formula & case & method & remark & result \\
\hline
gaseous MnH(CO)4 & name: tetracarbonylhydridomanganese & r2SCAN-D4//ωB97X-D3(BJ) & not checked against measurements & ionisation energy (vertical) 8.98 eV; vertical electron affinity (VEA) 2.13 eV; AEA 2.56 eV; first VDE of the corresponding monoanion 2.74 eV \\
gaseous SiHFCl2 & name: dichlorofluorosilane & B2GP-PLYP-D3(BJ)//ωB97X-D3(BJ) & - & ionisation energy (vertical) 12.16 eV; adiabatic ionization energy (AIE) 11.54 eV; AEA 0.23 eV \\
gaseous SnMe2(OH) & name: hydroxodimethyltin & r2SCAN-D4//ωB97X-D3(BJ) & not checked against measurements & ionisation energy (vertical) 7.53 eV; adiabatic ionization energy (AIE) 6.70 eV; vertical electron affinity (VEA) 1.09 eV; AEA 1.77 eV; first VDE of the corresponding monoanion 2.29 eV \\
gaseous YH(vinyl)2 & name: hydridodivinylyttrium & ωB97M-V//ωB97X-D3(BJ) & not checked against measurements & ionisation energy (vertical) 9.00 eV; IP_ad (cation rearranges during geometry optimization) 5.57 eV; vertical electron affinity (VEA) 0.14 eV; AEA 0.38 eV; first VDE of the corresponding monoanion 0.58 eV \\